Computed values

a mean-field microkinetic model on r²SCAN+rVV10//rev-vdW-DF2 (worse than guessing on published processes) run on thermal atomic layer deposition of rhodium on Rh(111) from alternating pulses of Rh(EtCp)(cod) and N2O, doses: 10 Pa for 2 s then 100 Pa for 10 s, with 5 s purges, cod: 1,5-cyclooctadiene (remark: this model missed its lab check; the model has no sink for the precursor's carbon, so any that stays limits growth; the slab's lower magnetic state isn't used; self-limited growth) finished: net Rh growth per cycle (400 °C) = 1.4 atoms/nm²